Calculated properties

We ran r2SCAN with semicore states on an O atom (bonded to 1 In and 2 Zn at 1.87 to 2.09 Å) in a-InGaZnO4 (cooling rate 3 K/ps) (sample 5, generated by quenching, no defect introduced) (remark: such values missed their lab check; a learned potential made the glass) and found that its quadrupole coupling C_Q of ¹⁷O is 4.88 MHz.
When an O atom (bonded to 3 In; 3.00 Å from the defect) at an O vacancy holding one H (charge -1; as H on metal; the missing O was bonded to 2 In and 1 Zn; nearest metals In at 1.6 Å, In at 2.1 Å, In at 2.2 Å, Zn at 2.6 Å and Zn at 3.1 Å) in a-InGaZnO (In:Ga:Zn = 3:1:1) is calculated with LAK on r2SCAN geometries (remark: such values missed their lab check; a learned potential made the glass; it may ionize in a larger cell; metals trap two of the electrons, and in HSE06 such forms are almost never as stable as charge +1), the quadrupole coupling C_Q of ¹⁷O is -3.54 MHz.